Ge(110) with a CsS(011) overlayer by r2SCAN+rVV10 => work of interfacial separation 0.44 J/m2, d_min (film–substrate) 2.61 Å, interface dipole -2.18 eV